Within LDA, Ga$_{3}$Al$_{2}$As$_{4}$Sb (#160) is found to have a mean atomic volume of 23.4 Å³/atom.

Within LDA, SnSeTe (P63mc) (remark: doubtful: it includes the strain energy of another functional's geometry) is found to have a heat of formation of -0.06 eV per atom.

Within SevenNet-l3i5 (machine-learned potential), Cs4TlF5 (C2/m) is found to have an arithmetic mean of the Voigt and Reuss shear moduli of 10.34 GPa, an isotropic Young's modulus in the Voigt–Reuss–Hill (VRH) scheme of 26.59 GPa, a polycrystalline Poisson's ratio ν (Hill average) of 0.286, a longitudinal wave speed c$_{L}$ in a polycrystal of 2.620 km/s, a polycrystalline shear wave velocity of 1.435 km/s and a Debye characteristic temperature from elastic data of 157.8 K.

Within PET-OMat-S (machine-learned potential), CoCuNiSn (F-43m) is found to have a C$_{11}$ of 134.3 GPa, a C$_{12}$ of 148.5 GPa and a C$_{44}$ of 82.80 GPa.

Ba$_{2}$HfPbO$_{6}$ (#123) was studied in PBE, where its m$_{e}$* equals 0.19 m_e.

Within PET-OMat-S (machine-learned potential), MnFe2Ni (P4mm) is found to have a mean atomic volume of 10.8 Å³/atom.

Within PBEsol, BaCaHf$_{2}$O$_{6}$ (#6) (on the lattice of BaCaTi2O6) (remark: doubtful) is found to have an orientationally averaged effective hole mass (harmonic average) of 0.823 m_e.

In$_{4}$Ga$_{2}$As$_{3}$Sb$_{3}$ (#38) was studied in r²SCAN, where its density of states within about 0.4 eV of the Fermi energy equals 0.272 states/eV per atom.